Calculations on NbTi2Sn2S10 (space group C2/m) with rVV10 (remark: without LO-TO splitting) yield a highest phonon wavenumber at q = 0 (without LO–TO splitting) of 356 1/cm.
With PBEsol, we obtain for the (110) tetragonal RhMo4V5 surface (space group P4/mmm, #123) (slab thickness = 4.3 Å) a WF of 4.65 eV.
With HISS, we obtain for the (100) tetragonal FeRu2V5 surface (space group I4/mmm, #139) (slab thickness = 10.3 Å) an electronic density of states near the Fermi level (within about 0.2 eV) of 0.502 states/eV per atom.
With HSE06, we obtain for the (010) monoclinic Sn2Ni3CuAu surface (space group Cm, #8) (slab thickness = 9.8 Å) an electronic density of states near the Fermi level (within about 0.2 eV) of 0.394 states/eV per atom.
With HSE06, we obtain for monoclinic Cd4Te2SSe (space group Cm, #8) an E_form of -0.64 eV atom⁻¹.
With r2SCAN, we obtain for orthorhombic PdNiPt4Fe8 (space group Amm2, #38) (remark: doubtful: it includes the strain energy of another functional's geometry) a mixing enthalpy with respect to I4mm Fe4Pt2Ni and I4mm Fe4Pt2Pd of 16.07 meV/atom.
Calculations on monoclinic Hg2CdC3N6 (space group C2/m, #12) with r2SCAN (remark: doubtful: the cell and its end members may not have kept one structure) yield a mixing enthalpy with respect to R-3m CdCN2 and R-3m HgCN2 of -0.793 meV/atom.
With TM, we obtain for neutral antisite yttrium on the aluminum sublattice (Y_Al) (12-fold site) in tetragonal Al8Mn4Y (space group I4/mmm, #139) (26-atom simulation cell) an electronic density of states near the Fermi level (within about 0.4 eV) of 0.681 states/eV per atom.
Calculations on the (100) tetragonal Al2Cu2Ca surface (space group P4/nmm, #129) (slab thickness = 6.2 Å) with AM05 (remark: doubtful) yield an electronic density of states near the Fermi level (within about 0.2 eV) of 0.470 states/eV per atom.
Calculations on the (100) surface of La4GaSb (space group C2/c) (12.3 Å film) with HISS (remark: doubtful: it includes the strain energy of another functional's geometry) yield a γ_surf of 1.05 J m⁻².
Calculations on the (010) orthorhombic PdPtMg3 surface (space group Cmcm, #63) (slab thickness = 15.9 Å) with r2SCAN+SOC yield a WF of 2.79 eV.
Calculations on a molybdenum dopant on a mercury site (Mo_Hg) in wurtz-stannite HgCu2SiS4 (1 out of 4) with LDA yield a total magnetic moment per cell of 1.984 Bohr magnetons and a maximum local spin moment of 1.627 Bohr magnetons.
With LDA, we obtain for tetragonal Ni15CoFe4 (space group P4/mmm, #123) (remark: doubtful: it includes the strain energy of another functional's geometry) an E_form of -0.01 eV atom⁻¹.
Calculations on an iridium dopant on a cobalt site (Ir_Co) in C15 Co2Ta (space group Fd-3m, #227) (1 out of 16) with MS-PBEl yield an electronic density of states near the Fermi level (within about 0.4 eV) of 1.056 states/eV per atom, a spin polarization near E_F of 5.10 %, a total magnetic moment per cell of 21.69 Bohr magnetons and a maximum local spin moment of 1.372 Bohr magnetons.
Calculations on the (110) tetragonal AgNi2Si surface (space group P4/mmm, #123) (slab thickness = 3.9 Å) with PBEsol+DMFT yield a largest paramagnetic-state d-shell local moment at long times of 0.065 Bohr magnetons, an instantaneous d-shell moment (maximum over sites) of 0.960 Bohr magnetons and a quasiparticle mass renormalisation of 1.257.
With HSE06, we obtain for the (100) tetragonal VZn2AcN4 surface (space group I-42m, #121) (slab thickness = 13.4 Å) an IP of 5.62 eV.